Simulation summary

[HSE06] triclinic AlCa2CrF10 (P-1, triclinic), P = 6 GPa: computed bandgap energy = 5.70 eV
[r2SCAN+D3(BJ)] orthorhombic C2HCl5 (Pnma, orthorhombic), P = 0.5 GPa: computed bandgap energy = 4.80 eV
[AM05] cubic AgPdTi2 (Fm-3m, cubic): DOS near E_F (about ±0.2 eV) = 1.633 states/eV per atom, ⟨v_F⟩ = 2.283 10⁵ m/s, largest atomic spin magnetic moment = 0.000 μB
[PBEsol] rhombohedral IrPt (R-3m, rhombohedral): mass per unit volume = 22.12 g cm⁻³, average nearest-neighbour interatomic distance = 2.729 angstrom, unit-cell edge length a = 2.750 angstrom, unit-cell edge length c = 13.31 angstrom, shortest Pt–X distance (X any atom) = 2.729 angstrom
[HSE06] SnCl2F (I4/mmm), at 2 GPa: atomic volume = 28.5 A^3/atom
[BLYP] cesium silver bismuth chloride double perovskite, -2.25% equibiaxial strain in (001): computed bandgap energy = 1.74 eV [lab value: unstrained Cs2AgBiCl6 (double perovskite, Fm-3m): band gap 2.77 eV]
[HSE06] Ca4H6BrCl (C2/m), -3% uniaxial strain along [010]: unit-cell edge length a = 15.10 angstrom, b-axis lattice constant = 3.763 angstrom, unit-cell edge length c = 6.829 angstrom, mass per unit volume = 2.690 g cm⁻³, average nearest-neighbour interatomic distance = 2.391 angstrom, shortest Cl nearest-neighbour distance = 3.010 angstrom
[MACE-MPA-0 (machine-learned potential)] LiLa2TaO6 (P21/c), at 12 GPa: atomic volume = 12.0 A^3/atom